According to rev-vdW-DF2, H<sub>2</sub>S adsorbed on bare θ-TaN(0001), ending in Ta (1.12 intact molecules per nm²) (remark: the surface is metastable, as it has a lower form; at best metastable, as a reacted form is lower in r2SCAN+rVV10) has a length of the shortest adsorbate-to-surface S-Ta bond of 2.48 Å.